Computed values

r²SCAN+D3(BJ) gives ordered Hf0.25Zr0.75F2 (#160) an energy of formation of -3.11 eV/atom.
r2SCAN gives ordered In0.8Al0.2Sb (#82) an energy of formation of -0.25 eV/atom.
PBEsol predicts that beta-BaZrP2O8 has an energy of formation of -2.94 eV/atom.
rVV10 gives Mg4AsPN6 (Cm) (remark: doubtful: it includes the strain energy of another functional's geometry) an energy of formation of -0.80 eV/atom.
MACE-MPA-0 (machine-learned potential) predicts that Ag1 Cd1 Cu1 Sn1 Te4 (#82) has an energy of formation of -0.25 eV/atom.
AM05 gives Au1 C1 Mn1 Sc2 (#123) (remark: not the ground state; doubtful: it includes the strain energy of another functional's geometry) an energy of formation of -0.47 eV/atom.
HSE06 predicts that SrScNiAs2 (I-4m2) has an energy of formation of -1.00 eV/atom.
r2SCAN gives GaAl4BP6 (Cm) an energy of formation of -0.54 eV/atom.
rSCAN gives In7 N3 Sb4 (#146) (remark: doubtful: it includes the strain energy of another functional's geometry) an energy of formation of 0.01 eV/atom.
PET-OMat-S (machine-learned potential) gives Co3Sn2Ge2 (Immm) an energy of formation of 0.02 eV/atom.
PET-OMat-S (machine-learned potential) gives Ca1 Mg1 Sb1 (#139) an energy of formation of -0.71 eV/atom.
PBEsol predicts that Be2 Cd3 Te5 (#119) has an energy of formation of -0.31 eV/atom.